Task: estimate the r2SCAN meta-GGA result for Al3Ga5N7P (Cm, No. 8).
Answer: theoretical largest Eg near the Fermi energy 0.405 eV and theoretical HOMO-LUMO energy gap ΔEHL 0.405 eV

Task: estimate the HSE12 result for ordered Sr0.25Ca0.75PdAg (Pmm2, No. 25).
Answer: theoretical band gap 0.0 eV

Q: What does PET-OMat-S (machine-learned potential) give for a neutral Nb-on-Ta antisite (site 2 of 4) in tantalum niobium molybdenum carbide Ta5Nb2MoC8 (C2/m, No. 12) (32-atom supercell, referenced to the pure elements)?
A: The ΔEf is 0.2 eV.

Q: What does DFT (PBEsol) give for the (11-20) surface of intermetallic TiPd4Al3 (R-3m, No. 166) (10.9 Å thick film)?
A: The surface energy γ is 1.5 J/m2.

Q: What does HSEsol give for MgSn2HgTe4 (P2/m)?
A: The DOS within ~0.4 eV of EF is 0.236 states/eV per atom.

Q: What does DFT (PBEsol) give for Bi substituting for S in Fe3Sr2O3S2 (Pbam, No. 55) (site fraction 1/8)?
A: The energy of substitution is 3.0 eV.

Task: estimate the r2SCAN meta-GGA result for TaYN2O (Pnma, No. 62).
Answer: atomic volume 12 Å3/atom

Q: What does HISS give for Ga5In2As5Sb2 (Cm, No. 8)?
A: The theoretical largest Eg near the Fermi energy is 0.359 eV and the theoretical HOMO-LUMO energy gap ΔEHL is 0.359 eV.